Task: estimate the r2SCAN+rVV10 result for SrPb5Br12 (C2/m).
Answer: average Bader charge of Sr 1.58 e, average Bader charge of Pb 1.20 e and average Bader charge of Br -0.63 e